Relaxed structures from a DFT study of the reaction SiCl4* → SiCl3* + Cl* on Ru/Si-terminated CsCl-type RuSi(110) precovered with 2.1 tmm per nm²

They can include metastable forms and reference structures, such as a clean host or a free molecule. Learned potentials proposed many of the starting structures, and made any amorphous part.

A slab (C8H12Ru32Si32), relaxed in rev-vdW-DF2 with the first 32 atoms held:
84
Lattice="10.1525 0 0 -3.3842 9.5719 0 0 0 25" pbc="T T F"
Ru 0.846 1.196 6
Si 3.384 1.196 6
Ru 5.922 1.196 6
Si 8.46 1.196 6
Si 0 3.59 6
Ru 2.538 3.59 6
Si 5.076 3.59 6
Ru 7.614 3.59 6
Ru -0.846 5.982 6
Si 1.692 5.982 6
Ru 4.23 5.982 6
Si 6.768 5.982 6
Si -1.692 8.375 6
Ru 0.846 8.375 6
Si 3.384 8.375 6
Ru 5.922 8.375 6
Si 0 0 8.072
Ru 2.538 0 8.072
Si 5.076 0 8.072
Ru 7.614 0 8.072
Ru -0.846 2.393 8.072
Si 1.692 2.393 8.072
Ru 4.23 2.393 8.072
Si 6.768 2.393 8.072
Si -1.692 4.786 8.072
Ru 0.846 4.786 8.072
Si 3.384 4.786 8.072
Ru 5.922 4.786 8.072
Ru -2.538 7.179 8.072
Si 0 7.179 8.072
Ru 2.538 7.179 8.072
Si 5.076 7.179 8.072
Ru 0.877 1.182 10.099
Ru 5.902 1.226 10.082
Ru 2.564 3.567 10.099
Ru 7.59 3.614 10.099
Ru -0.876 5.999 10.099
Ru 4.253 5.955 10.082
Ru 0.813 8.387 10.082
Ru 5.957 8.366 10.082
Si 3.401 1.187 10.23
Si 8.463 1.201 10.162
Si 0 3.59 10.174
Si 5.077 3.591 10.213
Si 1.69 5.979 10.161
Si 6.753 5.995 10.23
Si -1.691 8.377 10.213
Si 3.385 8.376 10.164
Ru 7.628 0.02 12.081
Ru -0.845 2.395 12.117
Ru 0.846 4.786 12.117
Ru 2.525 7.161 12.08
Si 0.004 -0.001 12.231
Ru 2.541 0.014 12.215
Si 1.653 2.423 12.2
Ru 4.22 2.39 12.215
Si 6.766 2.396 12.231
Si -1.651 4.759 12.2
Si 3.388 4.786 12.231
Ru 5.935 4.794 12.215
Si -0.001 7.182 12.231
Ru 7.615 7.169 12.215
Si 4.994 7.238 12.537
Si 1.775 9.514 12.538
C 2.663 0.174 14.466
C 3.946 0.804 14.54
C 4.114 2.222 14.468
C 6.044 4.962 14.466
C 6.21 6.381 14.54
C 7.492 7.012 14.468
C 5.004 7.233 14.511
C 1.767 9.523 14.512
H 1.815 0.791 14.781
H 3.252 2.819 14.784
H 6.909 4.367 14.781
H -1.811 6.399 14.784
H 6.052 0.426 14.918
H 5.069 2.583 14.853
H 5.092 4.598 14.854
H 4.104 6.755 14.916
H -2.639 8.033 14.853
H 5.152 8.24 14.917
H 1.617 8.515 14.917
H -0.746 8.726 14.854
